Computed values

polar orthorhombic (Pca21) ZrO2 with Ga on 6.25% of the cation sites and compensating vacancies on 1.56% of the O sites, (001) film at 0% biaxial strain, one quasi-random Zr30Ga2O63 cell, uniform polarization reversal with oxygen crossing the cation planes, through Pbcm | DFT (PBEsol) (remark: the same calculation in r2SCAN+rVV10 missed its lab check; real films switch at far lower fields) | intrinsic coercive field from max. dE/dP along the path, forward switching 15.1 MV/cm | intrinsic coercive field for backward switching, from the steepest slope of the energy path 13.0 MV/cm
Hf$_{0.5}$Zr$_{0.5}$O$_{2}$ (polar orthorhombic Pca2₁) doped with Sr on 3.12% of the cation sublattice and charge-balanced by vacancies on 1.56% of O sites, (111) film at +2% biaxial strain, one quasi-random Zr16Hf15SrO63 cell, uniform polarization reversal through the tetragonal structure | r2SCAN+rVV10 (remark: this method missed its lab check; the tetragonal structure is no minimum here, so the path may pass by others; real films switch at far lower fields) | intrinsic coercive field from max. dE/dP along the path, forward switching 8.9 MV/cm | intrinsic coercive field for backward switching, from the steepest slope of the energy path 4.1 MV/cm